Simulation summary

Na2AuSb2 in C2/m was studied in r²SCAN+rVV10, where its net magnetic moment equals 0.00 μB/atom.
Within DFT (PBEsol), Sc3SbTe2 in R-3m is found to have a shear modulus of 38 GPa and a Young's modulus of 98 GPa.
The (0001) surface of Hf3OsCu2 in P-3m1 was studied in DFT (PBEsol), where its surface energy equals 2.00 J/m2.
PdAsS in P213 was studied in r²SCAN+rVV10, where its formation energy equals -0.43 eV/atom.